Simulation summary

[DFT (r2SCAN)] tetragonal ordered Cd0.5Zn0.5S (space group I-42d), (110) facet, S-terminated, with CdZn beneath: mean tensile surface stress (τ_11 + τ_22)/2 = 0.2 N/m
[r²SCAN+rVV10] Sc2Te3 (space group Fddd), (001) surface, ending in ScTe2 over Sc2Te2: mean tensile surface stress (τ_11 + τ_22)/2 = 0.1 N/m
[DFT (r2SCAN)] cubic Br3CEu2LiN2 (space group Fd-3m), (100) facet, terminated by a half-occupied layer of Br, with Br beneath: outward displacement of the outermost Br atoms relative to the slab centre = -0.19 Å
[r²SCAN+U] Ta2V0.25Fe0.75O6 (space group P42/mnm), random solid solution: mixing enthalpy ΔH_mix = 0.0 meV atom⁻¹, mixing enthalpy interaction parameter = 0.001 eV per shared site, D_calc = 8.13 g/cm3, excess volume relative to Vegard's law = 0.0 %